DFT results

Within DFT-PBEsol, polar orthorhombic (Pca21) HfO2 with Sc on 18.8% of the cation sites and compensating vacancies on 4.69% of the O sites (fully relaxed, one Hf26Sc6O61 SQS, lowest unconstrained polarization switching pathway found for 32 f.u.) (remark: not checked against measurements; the polar phase is strongly distorted; a more distorted form of the stress-free polar phase is lower) is found to have an energy barrier for polarization reversal of 46.3 meV per formula unit.
polar orthorhombic (Pca21) ZrO2 with Si on 6.25% of the cation sites (stress-free, one quasi-random Zr30Si2O64 cell, single domain, axis 1 the long one and 3 along the polarization as counted from fluorite) was studied in DFT-PBEsol (remark: not checked against measurements), where its piezoelectric coefficient e33 equals -1.58 C/m2, its piezoelectric coefficient e31 equals -1.63 C/m2, its piezoelectric coefficient e32 equals -1.65 C/m2, its piezoelectric coefficient e15 equals -0.30 C/m2 and its piezoelectric coefficient e24 equals 0.86 C/m2.
Within RPBE on rescaled rev-vdW-DF2 geometries, substitutional Sn at a site 2.3 Å below the Pd(111) surface (remark: the same calculation in rev-vdW-DF2 missed its lab check on pure metals) is found to have a substitution energy referenced to solid α-Sn and solid Pd of -2.28 eV and a solute segregation energy (zero at the corresponding site 4.5 Å deep, negative where this site is more stable) of -0.13 eV.
W on an outer site of N in free-standing monolayer WSi2N4 was studied in DFT-HSE06 (remark: not checked against measurements), where its formation energy when neutral (from bcc W and N2 gas) equals 8.71 eV.
Within DD-PBE0 on r²SCAN+rVV10 geometries, the perovskite modification of BaTiO3 ((110) layer biaxially strained by 0%, R3m space group) (remark: not checked against measurements) is found to have a theoretical E_gap of 3.89 eV.
Within r²SCAN+rVV10, the reaction Si-H* + PCl3 → Si-Cl* + PHCl2 on Si(110) slab with one H adsorbed on each Si atom of the top layer (lateral cell area: 1.25 nm²) is found to have a dTS(Si–Cl) of the bond formed in the reaction of 2.23 Å, a dTS(P–H) of the bond formed in the reaction of 1.58 Å, a dTS(Si–H) of the bond cleaved in the reaction of 2.13 Å, a dTS(P–Cl) of the bond cleaved in the reaction of 2.35 Å, a minimum possible magnitude of the transition state's imaginary frequency of 148 1/cm and a zero-point correction to the TS energy referenced to the separated reactants of -0.01 eV.
Within DFT-HSE06, a B–C defect pair (BSi–CO) in α-quartz silicon(IV) oxide (space group P3_221) (charge -1, spin 1, about C1 symmetry, nucleus: O with 2 Si at 1.60 to 1.64 Å, 2.84 Å from the atom with the most spin) is found to have a spin-up minus spin-down p occupation in the atom's PAW sphere of 0.021 electrons.
A Zn atom (bonded to 4 O at 1.88 to 2.47 Å) in amorphous InGaZnO4 (cooled at 270 K/ps) (defect-free, quenched sample 3) was studied in r²SCAN with semicore states (remark: such values missed their lab check; a learned potential made the glass), where its ⁶⁷Zn C_Q equals 46.8 MHz.
gaseous RhBr(CO)2 (name: bromodicarbonylrhodium) was studied in binary-encounter-Bethe (BEB) theory on Hartree-Fock orbitals with an ωB97M-V threshold (remark: not checked against measurements; Hartree-Fock's electronic state may differ from DFT's), where its electron-impact TICS at 70 eV equals 13.5 Å², its electron-impact TICS at 100 eV equals 13.5 Å², its electron-impact TICS at 200 eV equals 11.1 Å², its electron-impact TICS at 500 eV equals 6.78 Å² and its electron-impact TICS at 1000 eV equals 4.18 Å².
Within optB86b-vdW, a parallel bilayer of PtSe2 on HfSe2 in AbC AbC stacking (sites lettered from the bottom, anions in capitals, strained to a common lattice) (remark: not checked against measurements) is found to have a Δφ (electrostatic potential in vacuum, above minus below) of -71.9 mV, a rigid-layer shear mode frequency of 17.5 1/cm and an interlayer breathing mode frequency in the rigid-layer approximation of 26.7 1/cm.
Within DFT-HSE06, V_O + F near the interface of a-HfO2 on a-InGa3Zn2O8 (in the amorphous HfO2, 2.0 Å away from interface 1) (remark: one site in one model; includes a wider rearrangement of the stack; a lower structure may be missing; not checked against measurements) is found to have a reaction energy for defect passivation using F2 molecules as source or sink of atoms, Fermi level at the middle of the amorphous InGa3Zn2O8 band gap (exothermic negative) of -1.83 eV and an energy change on passivation from HF, evolving 1/2 H2, with the Fermi level at midgap of amorphous InGa3Zn2O8 (exothermic < 0) of 1.07 eV.
Within ωB97M-V//ωB97X-D3(BJ), the gas-phase dissociation C2H3⁺ → CH2C⁺ + H (parent molecule: vinyl radical) (remark: not checked against measurements) is found to have a dissociation energy D_0 of 6.00 eV.
O diffusion into the Rh(100) surface (most weakly bound atom of a 10.4 atoms/nm² O adlayer (6 per cell), the rest remaining adsorbed, from its most stable subsurface site within 2.15 Å of the surface to its most stable site at a depth of 2.15–4.3 Å) was studied in r²SCAN+rVV10 on rescaled rev-vdW-DF2 geometries (remark: not checked against measurements; the layer reconstructs the surface, and other reconstructions may be lower), where its overall activation energy (no ZPE) equals 2.56 eV.
the Si–N bond-breaking reaction of Si(NH2)3-NHSiH3 (a cluster representing silicon nitride) with F⁻ and NH4⁺ in water (microsolvated by 3 additional H2O, c(preassociated etchant) = 1 mol/L, associative path) was studied in r²SCAN-D4/SMD//B3LYP-D4 (remark: this method missed its lab check; the change with temperature is unreliable; probably overstates the barrier, as another protonated group would leave first; ωB97M-V's Si-N barriers are far below those from measured etch rates), where its base-10 logarithm of the per-bond Eyring rate in s⁻¹ at 80 °C and a pre-associated etchant concentration of 1 mol L⁻¹ equals 4.1.
Within transition-state theory on HSE06-D3(BJ)//r²SCAN+rVV10, the reaction O-H* + MoO2Br2 → O-MoO2Br* + HBr on OH-terminated amorphous Ta2O5 (4.7 OH nm⁻²) (1.27 nm² slab cell, gas phase at 10 Pa) (remark: r2SCAN+rVV10 missed its lab check on sticking probabilities; a lower path may exist; includes a surface proton's move; one patch of a glass that a learned potential made; the slab has a lower form; with estimated vibrations) is found to have an Arrhenius activation energy of the surface reaction starting from the adsorbed state at 250 °C of 0.62 eV and a log10 of the forward rate constant from the adsorbed state (s⁻¹) at 250 °C of 7.5.
Within HSE06 ΔSCF on r²SCAN geometries, an O atom (neighbours Zn at 1.93 Å (which has 4 O), Zn at 1.96 Å (4 O), In at 2.09 Å (6 O)) in amorphous 5:1:6 indium-gallium-zinc oxide (defect-free quenched configuration #3) (remark: not checked against measurements; a learned potential made the glass) is found to have an O 1s core-level shift (CLS) from the mean O binding energy in the pristine film of -0.76 eV.